Computed values

BLYP run on ScAlN₂ (C2/m, no. 12) (remark: doubtful: the cell and its end members may not have kept one structure) finished: energy of mixing from AlN and ScN in the P63mc structure = 150.5 meV/atom